Simulation summary

With r2SCAN+rVV10, we obtain for the band of the O-H stretch of hydrogen-bonded OH bonded to Hf and Si (one mode per cell) at the reacting site before the step O-HfCl3* + H2O2 → O-HfCl2(OOH)* + HCl (earlier: HfCl4 binds at O-H and loses Cl as HCl) on hydroxylated α-cristobalite SiO₂(101) (single silanols, 4.9 OH/nm²) (1.6 nm² supercell) a mean bond distance of the stretching bonds of 0.978 Å, a k∥ (Cartesian, interatomic, along the bond) of 42.9 eV/Å² and a dHB(H···O) of 2.15 Å.